* oxygen-vacancy–hydrogen complex near the interface of an amorphous Al2O3 film on amorphous InGaZnO4, 6.4 Å into the amorphous InGaZnO4 from interface 1: HSE06 hybrid DFT (remark: one site in one model; the defect moves or rebonds away from this site; a lower structure may be missing; the passivant doesn't stay bonded at the defect; includes a wider rearrangement of the stack; not checked against measurements) binding energy (positive if bound) relative to interstitial H 4.7 Å into the amorphous InGaZnO4, Fermi level at the VBM of amorphous InGaZnO4 -0.26 eV, binding energy of H relative to interstitial H at 4.7 Å into the amorphous InGaZnO4, positive for bound, E_F at the a-InGaZnO4 midgap -0.26 eV, E_b(H) referenced to H interstitial 4.7 Å inside a-InGaZnO4, bound > 0, E_F = E_C of a-InGaZnO4 -0.26 eV